Simulation summary

r²SCAN+D4 run on rhombohedral BiSbTe3 (No. 160), atomically thin sheet, thickness 1 layer (remark: doubtful) finished: CBM depth below vacuum = 4.19 eV
rigid-ion Morse (force field) run on SnGeSi2O8 (P1) finished: isotropic shear modulus μ (Hill approximation) = 13.01 GPa, E_VRH = 32.85 GPa, highest Γ-point phonon frequency of the simulation cell = 1043 cm⁻¹, VRH Poisson's ratio = 0.262, longitudinal sound speed in the polycrystalline material = 4.125 km/s, transverse elastic wave velocity in the polycrystal = 2.342 km/s
PET-OMat-S (machine-learned potential) run on rhombohedral Au2InSnSb2 (No. 160), neutral Sb-site vacancy (10-fold site), 24-site supercell, all Δμ = 0 relative to the elemental phases finished: defect formation enthalpy ΔHf = 0.13 eV
SevenNet-l3i5 (machine-learned potential) run on orthorhombic MnCoPtNi (No. 25), (110) surface plane, slab thickness = 6.4 Å finished: γ_surf = 1.65 J m⁻²
PBEsol run on orthorhombic BiSeI (bismuth selenoiodide) (No. 62), (010) surface plane, slab thickness = 8.4 Å finished: ionisation energy = 5.69 eV; vs experiment: BiSeI (Pnma): ionisation energy 6.3 eV (approximate; BiOI contamination observed on sample surface)
PBEsol run on orthorhombic MnCoF4 (No. 65) (remark: not the ground state) finished: bulk modulus = 102 GPa
PBE0@PBE run on Ir2SbAsS2 (P21), (001) surface, 17.7 Å film finished: theoretical band gap Eg = 1.70 eV
MACE-MPA-0 (machine-learned potential) run on tetragonal Ba2Sr2Zr2SnPbO12 (No. 115) (remark: doubtful: the cell and its end members may not have kept one structure) finished: alloy formation enthalpy from the P42/mmc parent compounds BaSrZrSnO6 and BaSrZrPbO6 = 2.496 meV per atom
vdW-DF2 run on monoclinic VSn2PtS8 (No. 3), atomically thin sheet, 2-layer-thick film finished: net magnetic moment μ = 0.08 μB/atom
MACE-MPA-0 (machine-learned potential) run on orthorhombic SiGe (No. 51), neutral Ge-site vacancy, Si-rich environment, 32 atoms per supercell finished: defect formation enthalpy ΔHf = 2.28 eV
vdW-DF run on zinc-blende gallium(III) nitride (No. 216), (110) surface plane, slab thickness = 4.8 Å (remark: doubtful: it includes the strain energy of another functional's geometry) finished: γ_surf = 1.84 J m⁻²
PBEsol run on NiCu, thin (11-20)-oriented layer, slab thickness ca. 7 Å, Miller indices {110} in the underlying cubic lattice, Pt substitution at the outermost Cu positions finished: mean NN distance = 2.438 Å, vertical distance between the top and bottom atoms = 6.380 Å, substituent–host nearest-neighbor distance in the film = 2.492 Å